First-principles data

rock-salt ScAs (space group Fm-3m); DFT-PBEsol; near-Fermi-level density of states (DOS, window half-width ≈ 0.2 eV): 0.139 states/eV per atom
NbW2Mo (space group F-43m); r2SCAN+SOC; near-Fermi-level density of states (DOS, window half-width ≈ 0.2 eV): 0.430 states/eV per atom; avg. Fermi velocity v_F: 7.448 10⁵ m/s
CaY2Cu (space group No. 123); DFT-r2SCAN; near-Fermi-level density of states (DOS, window half-width ≈ 0.2 eV): 0.945 states/eV per atom; avg. Fermi velocity v_F: 2.923 10⁵ m/s
BaMgAgGa(11-20) slab (space group No. 160), 9.4 Å film; DFT (LDA); near-Fermi-level density of states (DOS, window half-width ≈ 0.2 eV): 0.448 states/eV per atom
HfZrC (space group P3m1), (11-20) surface, 8.2 Å film; DFT-r2SCAN; near-Fermi-level density of states (DOS, window half-width ≈ 0.2 eV): 0.811 states/eV per atom
Ni3Ge(100) slab (space group No. 139), 5.4 Å film; rev-vdW-DF2; near-Fermi-level density of states (DOS, window half-width ≈ 0.2 eV): 1.184 states/eV per atom
IrPd5(11-20) slab (space group No. 187), 4.1 Å film; DFT-HSE06; near-Fermi-level density of states (DOS, window half-width ≈ 0.2 eV): 0.849 states/eV per atom
Mg3RhAl3Si2 (space group No. 189); DFT-PBEsol (remark: doubtful); near-Fermi-level density of states (DOS, window half-width ≈ 0.2 eV): 0.387 states/eV per atom
CoPt2Ni (space group No. 25); DFT-r2SCAN; near-Fermi-level density of states (DOS, window half-width ≈ 0.2 eV): 0.889 states/eV per atom; avg. Fermi velocity v_F: 3.567 10⁵ m/s; spin polarisation in the vicinity of the Fermi level: -68.34 %; max. atomic spin moment m_s: 2.192 μB
YPd2Ga (space group Pnma), (110) surface, 7.6 Å film; DFT-HSE06; near-Fermi-level density of states (DOS, window half-width ≈ 0.2 eV): 0.376 states/eV per atom
MgLaRu(10-10) slab (space group No. 189), 18.8 Å film; MGGAC; near-Fermi-level density of states (DOS, window half-width ≈ 0.2 eV): 0.449 states/eV per atom
TaVWSi6 (space group Fmm2), (010) surface, 4.0 Å film; r2SCAN+D3(BJ)-ATM; near-Fermi-level density of states (DOS, window half-width ≈ 0.2 eV): 0.942 states/eV per atom
Ni (space group Fm-3m), (111) surface, 8.0 Å film; DFT-PBEsol; near-Fermi-level density of states (DOS, window half-width ≈ 0.2 eV): 1.780 states/eV per atom; spin polarisation in the vicinity of the Fermi level: -80.83 %; max. atomic spin moment m_s: 0.665 μB
WRh, slab cut parallel to the (110) plane, about 8 Å thick ({100} on the underlying cubic axes), with Ir for the outermost Rh; rMGGAC; near-Fermi-level density of states (DOS, window half-width ≈ 0.2 eV): 0.931 states/eV per atom
Sc2Co3Al, slab cut parallel to the (10-10) plane, about 9 Å thick (on the ordered crystal's own axes), with Ir for the outermost Co; DFT (LDA); near-Fermi-level density of states (DOS, window half-width ≈ 0.2 eV): 1.148 states/eV per atom; spin polarisation in the vicinity of the Fermi level: -7.03 %; max. atomic spin moment m_s: 0.139 μB
ScAlGe (space group No. 63); sX-LDA; near-Fermi-level density of states (DOS, window half-width ≈ 0.2 eV): 0.268 states/eV per atom
Zr6Ru5Pd(001) slab (space group No. 71), 6.9 Å film; vdW-DF3-opt2; near-Fermi-level density of states (DOS, window half-width ≈ 0.2 eV): 0.797 states/eV per atom
Ca2RhIn3(10-10) slab (space group No. 194), 15.3 Å film; DFT-r2SCAN; near-Fermi-level density of states (DOS, window half-width ≈ 0.2 eV): 0.542 states/eV per atom
LaRhSn (space group No. 189); N12; near-Fermi-level density of states (DOS, window half-width ≈ 0.2 eV): 0.760 states/eV per atom
Nb4GeSe8 (space group No. 12), isolated sheet, 1 layer; vdW-DF2; near-Fermi-level density of states (DOS, window half-width ≈ 0.2 eV): 0.598 states/eV per atom
W2IrRh (space group No. 123); r2SCAN+SOC; near-Fermi-level density of states (DOS, window half-width ≈ 0.2 eV): 0.432 states/eV per atom; avg. Fermi velocity v_F: 7.148 10⁵ m/s
Ca2ScO3 (space group Immm), (001) surface, 14.8 Å film; DFT-r2SCAN; near-Fermi-level density of states (DOS, window half-width ≈ 0.2 eV): 0.281 states/eV per atom
ZrNi2Ga, slab cut parallel to the (110) plane, about 8 Å thick, with Al for the outermost Ga; DFT-r2SCAN; near-Fermi-level density of states (DOS, window half-width ≈ 0.2 eV): 0.531 states/eV per atom
Mg5PdCu4 (space group No. 123); DFT-PBEsol; near-Fermi-level density of states (DOS, window half-width ≈ 0.2 eV): 0.342 states/eV per atom
Y4AuCu2Zn (space group No. 166); BLYP; near-Fermi-level density of states (DOS, window half-width ≈ 0.2 eV): 0.666 states/eV per atom
Fe5Pt2Pd2Ni(110) slab (space group No. 99), 3.7 Å film; HSE12; near-Fermi-level density of states (DOS, window half-width ≈ 0.2 eV): 0.222 states/eV per atom; spin polarisation in the vicinity of the Fermi level: -12.02 %; max. atomic spin moment m_s: 3.595 μB
MgIn2 (space group P-62m), (10-10) surface, 9.7 Å film; DFT-PBEsol (remark: doubtful); near-Fermi-level density of states (DOS, window half-width ≈ 0.2 eV): 0.644 states/eV per atom
Ti5Ni3(110) slab (space group No. 123), 4.2 Å film; DFT-PBEsol; near-Fermi-level density of states (DOS, window half-width ≈ 0.2 eV): 1.341 states/eV per atom
CaZn2AlSi, (100) film, about 12 Å thick ({100} on the underlying tetragonal axes), with Ba for the outermost Ca; HSEsol+SOC (remark: doubtful); near-Fermi-level density of states (DOS, window half-width ≈ 0.2 eV): 0.290 states/eV per atom
Ca3La2(11-20) slab (space group No. 166), 5.6 Å film; DFT-r2SCAN; near-Fermi-level density of states (DOS, window half-width ≈ 0.2 eV): 1.452 states/eV per atom
Sc5NiAg4, (110) film, about 9 Å thick (on the ordered crystal's own axes); DFT-PBEsol; near-Fermi-level density of states (DOS, window half-width ≈ 0.2 eV): 0.984 states/eV per atom
BaSrMgPd (space group No. 160); DFT-r2SCAN; near-Fermi-level density of states (DOS, window half-width ≈ 0.2 eV): 0.680 states/eV per atom